Computed values

Sn2CdSeTe2 (space group P21/m), (010) surface, 8.8 Å film
functional: GGA-PBE
IP: 4.76 eV

CaCl2 (space group No. 166), atomically thin sheet, 3-layer-thick film
functional: rev-vdW-DF2
avg. NN distance rNN: 2.744 angstrom
distance between the outermost atomic planes: 14.25 angstrom
avg. interlayer spacing: 5.718 angstrom